Simulation summary

HfZrAs2Te2 (Imm2)
functional: HSE
computed Eg^SOC: 0.00 eV

intermetallic ScPt2ZnGa2 (P-3m1)
functional: r²SCAN
computed Eg^SOC: 0.00 eV

hafnium niobium boride (HfNb8B12) (Immm)
functional: r²SCAN
computed Eg^SOC: 0.00 eV

indium tantalum sulfide (InTaS2) (P63/mmc)
functional: r²SCAN
computed Eg^SOC: 0.00 eV

cubic Laves phase UOs2
functional: r²SCAN
computed Eg^SOC: 0.00 eV

intermetallic AgSn2Bi (P4/mmm)
functional: r²SCAN+rVV10
computed Eg^SOC: 0.00 eV

lithium protactinium hafnium sulfide (Li4PaHf3S8) (R-3m)
functional: r²SCAN
computed Eg^SOC: 0.00 eV

intermetallic MnPd6Au5 (Cmmm)
functional: r²SCAN
computed Eg^SOC: 0.00 eV